Within r2SCAN ΔSCF, a Hf atom (bonded to 6 O at 1.99 to 2.17 Å; 2.0 Å from the defect's centre; 3.1 Å into the monoclinic HfO2(010) from the electrode's outer plane) at an O vacancy (4.1 Å into the monoclinic HfO2(010) from the electrode's outer plane) in a stack of metal-insulator-metal stack of monoclinic (010) HfO2 with (001) TiN electrodes and an additional oxygen dose of 7.5 × 10¹⁴ atoms/cm² (remark: atoms' shifts narrowly missed their lab check; one small model of the interface; includes a wider rearrangement of the stack; atoms move off their sites; the defect has rebonded away from its first site; a lower structure may be missing; the oxide's binding energies are probably too high) is found to have a Hf 4f chemical shift with respect to HfF4 vapour (solid's binding energy from the Fermi level, vapour's from the vacuum level) of -8.60 eV. Within r2SCAN, cubic BN (F-43m) with Si/(Si+N) = 3.12% (2.7×10²¹ cm⁻³) (neutral dopant in a 3m configuration, repeated periodically, cell clamped at the dopant-free r2SCAN lattice) (remark: not checked against measurements; another form is close in energy, and other methods may prefer it) is found to have a mean nearest-neighbour distance of silicon of 1.810 Å, a d_min(Si–NN) of 1.785 Å, a longest Si nearest-neighbor bond length of 1.884 Å, a displacement of the Si atom from its ideal lattice site of 0.04 Å, a M_tot per dopant of 1 Bohr magnetons and an average bond length of the replaced host atom before doping of 1.563 Å. Within PBEsol ΔSCF on r2SCAN+rVV10 geometries, a Ga atom (in CH3Ga; bonded to C, and to 3 O of the surface) of the adsorbed product of the step O-H* + O-GaMe2* → (O)2GaMe* + CH4 (earlier: GaMe3 binds at O-H and loses Me as CH4) on amorphous InGaZnO4 with 6.9 OH groups/nm² (adsorption density 0.86 nm⁻²) (remark: not checked against measurements; one small patch, and a learned potential made the glass; the surface is metastable, as it has a lower form; the product may have lower forms) is found to have a Ga 2p3/2 core-level shift with respect to Ga bound to 3 C in gaseous Ga(CH3)3 of -1.00 eV. polar orthorhombic (Pca21) HfO2 with Sc on 6.25% of the cation sites and W on 3.12% of the cation sites (stress-free, one quasi-random Hf29Sc2WO64 cell) was studied in r2SCAN+rVV10, where its average QTAIM atomic charge of Sc equals 2.13 e. An ordered monolayer of the carboxylic acid C12H24O2 (R-COOH → RCOO* + H*, R = undecyl, H* on a surface anion) on unpassivated (110) face of rutile-structured TiO2 (2-molecule cell, 3.49 molecules/nm²) was studied in BEEF-vdW on rev-vdW-DF2 geometries (remark: not checked against measurements; sensitive to the slab's thickness), where its reaction energy per molecule relative to the uncoated surface and gas-phase molecules (negative = favorable) equals -1.93 eV. Within r2SCAN + T-matrix, Si(i) in GaN (q = +4) (remark: not checked against measurements; the defect's scattering is probably a little low; a charged defect's resonance can depend on the cell's size) is found to have a frequency of the lowest phonon-scattering resonance, sharp or broad, determined from scattering phase shifts of 2.4 THz. Within HSE06 ΔSCF on r2SCAN+rVV10 geometries, an O atom (in C5H7O2; bonded to C, and to Al of the surface; accepting an H bond from O; O-C 1.28 Å, O-surface Al 1.99 Å) of reacted acetylacetone (enol) (split into C5H7O2 (on Al) and H (on O)) on hydroxylated α-Al2O3(1-102), with 4.1 terminal OH and 4.1 bridging OH per nm² (coverage 0.82 per nm²) (remark: other products may be lower) is found to have an O 1s core ionization energy (relative to the vacuum level of the surface with no adsorbate, calibrated using one experimental peak) of 537.24 eV and a ΔEB(O 1s) relative to the substrate line of 1.48 eV. the decomposition of *Rh(CH2CHCH2)(CO)2 to *Rh(CH2CHCH2)(CO) and *CO on CH2CHCH2-modified Rh(111) (CH2CHCH2 coverage 2.0 nm⁻²) (slab cell with a surface area of 1.01 nm²) was studied in RPBE//rev-vdW-DF2 (remark: no saddle, as the path falls straight to the products; the top lies below the separated reactants or products), where its top of the proposed energy profile, referenced to the adsorbed reactant equals -0.01 eV and its barrier along the proposed path, relative to the gas-phase reactant equals -1.23 eV. the aqueous cleavage of the Si-O bond of SiF-O at a corner of the prism Si6O9, on the edge between its two triangles, whose other corners bear H (a cluster model of SiO2) by HF (3 further explicit waters, etchant at 1 mol/L, associative path) was studied in LC-ωPBE-D3(BJ)/SMD//B3LYP-D4 (remark: this method missed its lab check; the change with temperature is unreliable), where its base-10 logarithm of the per-bond Eyring rate in s⁻¹ at 80 °C and an etchant concentration of 1 mol L⁻¹ equals 3.9. Within r2SCAN+rVV10, a top Al atom (originally bonded to 6 F) carrying 3 acnac (the surface has 3 F fewer; acnac = 4-iminopent-2-en-2-olate) on α-AlF3(01-12) at its sixfold-coordinated site (1.92 nm² slab cell) (remark: a state may be metastable; crowded by its periodic images) is found to have a Bader atomic charge of Al of 2.62 e, a total net charge on the ligands (Bader) of -2.42 e, a Δz of the Al atom (positive outward) of 0.81 Å, a minimum Al-surface bond length of 1.79 Å and a number of surface bonds retained by the Al atom of 2. The band of the antisymmetric C-H stretch of CH3 bonded to C (2 modes per cell) at the reacting site after the step N-H* + Ru(EtCp)(dmpd) → N-Ru(EtCp)* + Hdmpd (dmpd = 2,4-dimethylpentadienyl) on β-Si3N4(0001) with NH2 and NH coverages of 6.0 and 6.0 nm⁻² (1.5 nm² per periodic cell) was studied in rev-vdW-DF2 (remark: such values missed their lab check in r2SCAN+rVV10; the product may have lower forms), where its harmonic vibrational frequency (intensity-weighted average) equals 3001 cm-1. Within G0W0@ωB97X-D3(BJ)//ωB97X-D3(BJ), gaseous SnMeCl (name: chloro(methyl)tin) is found to have an IE of occupied level 1, numbered from the top with degenerate levels merged of 8.9 eV.